Formula; System; Method; Remark; Mean energy of the Te p level in the valence band (above the valence band edge) [eV]; Bottom of the Te p level in the valence band (above the valence band edge) [eV]; Top of the Te p level in the valence band (above the valence band edge) [eV]; Filling of the Te p level in the valence band [%]; Share on Te of the Te p level in the valence band [%]
GaN (P63mc) with Te on 6.25% of the N sites (2.7×10²¹ cm⁻³); periodic array of neutral dopants, at the undoped r2SCAN lattice, no spin-orbit coupling; r2SCAN meta-GGA; "not checked against measurements; its carriers are neither clearly free nor bound; the valence band edge is ill-defined"; -0.19; -0.37; 0.00; 100; 31